Calculated properties

| Formula | Space group | System | Functional | Remark | Result |
|---|---|---|---|---|---|
| Cd3TeSSe | Cm | - | SevenNet-l3i5 (machine-learned potential) | - | bulk elastic modulus 43 GPa |
| GaInAs2(100) surface | Pmn2_1 | 4.2 Å film | DFT-PBE | - | conduction band minimum below the vacuum level 3.42 eV |
| AgCd | Pm-3m | (110) surface, 7.0 Å film | DFT (LDA) | doubtful | density of states N(E) averaged over approximately E_F ± 0.2 eV 0.371 states/eV per atom |
| YAlPAs | Pmm2 | Te substituting for P, 1 in 8 | DFT (LDA) | - | computed largest spacing between adjacent energy levels near the Fermi level 0.487 eV; computed gap between the highest occupied and lowest unoccupied levels 0.000 eV |